KLa<sub>2</sub>VS<sub>5</sub> (I4/mcm, No. 140) / DFT-PBE / net moment: 0.0 μB per atom
CsFeOSe (C2/m, No. 12) / DFT-r2SCAN / volume: 28 Å³ per atom